DFT results

crystal; symmetry; system; functional; result
CaCo4N4; I4/m, #87; (130) surface; DFT (r2SCAN); surface formation energy 0.70 J m-2
AgMo(PO4)F2; P2_12_12_1, #19; -; r²SCAN+U; volume 13.4 Å³ per atom